BuOH adsorbed on amorphous Si2N2O with 1.7 NH2, 3.4 OH and 3.4 NH per nm², coverage 0.85 per nm², intact by r2SCAN+rVV10 (remark: one small patch, and a learned potential made the glass; the surface is metastable, as it has a lower form) -> shortest hydrogen bond donated by surface O-H groups, H···O distance 1.72 Å, largest O-H bond length change, adsorbed minus free molecule 0.028 Å, largest C-O bond length change, adsorbed minus free molecule 0.017 Å
iPrOH adsorbed on TiN(111), with a full layer of NH in the places of the next N, coverage 1.08 per nm², intact by r2SCAN+rVV10 (remark: an idealized termination) -> shortest O-H···N hydrogen bond length, from adsorbate H to acceptor N 2.33 Å, largest O-H bond length change, adsorbed minus free molecule 0.011 Å, largest change in C–C bond distance upon adsorption 0.010 Å
Si2Cl6/Si(100)-(2×1) with OH and H on opposite ends of each dimer and every OH on the same side of the row, coverage 0.85 per nm², intact by r2SCAN+rVV10 -> smallest H-acceptor separation among surface-donated O-H···Cl hydrogen bonds 2.56 Å, largest change in Si–Si bond distance upon adsorption 0.028 Å, largest Si-Cl bond length change, adsorbed minus free molecule 0.020 Å
HF on α-quartz SiO2(0001) with 9.7 geminal silanols per nm², coverage 0.70 per nm², intact by r2SCAN+rVV10 -> shortest F-H···O hydrogen bond length, from adsorbate H to acceptor O 1.51 Å, largest F-H bond length change, adsorbed minus free molecule 0.052 Å
Cl adatom on β-Si3N4(0001) bearing 6.0 OH and 6.0 NH groups per nm², coverage 0.67 per nm² by r2SCAN+rVV10 (remark: a self-trapped state could be lower; the gap nearly closes, so it's sensitive to the cell and method; the surface is metastable, as it has a lower form) -> smallest H-acceptor separation among surface-donated O-H···Cl hydrogen bonds 2.11 Å
Mo(CO)6 adsorbed on amorphous InGaZnO4 with 6.9 OH per nm², coverage 0.86 per nm², intact by r2SCAN+rVV10 (remark: one small patch, and a learned potential made the glass; the surface is metastable, as it has a lower form) -> shortest hydrogen bond donated by surface O-H groups, H···O distance 2.21 Å, largest Mo-C bond length change, adsorbed minus free molecule 0.024 Å
HCl on an a-HfO2 surface with an OH density of 6.7 nm⁻², coverage 0.84 per nm², intact by r2SCAN+rVV10 (remark: one small patch, and a learned potential made the glass; at best metastable, as a reacted form is lower in r2SCAN+rVV10) -> shortest Cl-H···O hydrogen bond length, from adsorbate H to acceptor O 1.42 Å, largest Cl-H bond length change, adsorbed minus free molecule 0.131 Å
SiH3(NiPr2) adsorbed on amorphous Al2O3 with 7.2 OH per nm², coverage 0.90 per nm², intact by r2SCAN+rVV10 (remark: one small patch, and a learned potential made the glass; the surface is metastable, as it has a lower form) -> smallest H-acceptor separation among surface-donated O-H···N hydrogen bonds 1.76 Å, largest Si-N bond length change, adsorbed minus free molecule 0.039 Å, largest C-N bond length change, adsorbed minus free molecule 0.028 Å, largest Si-H bond length change, adsorbed minus free molecule -0.013 Å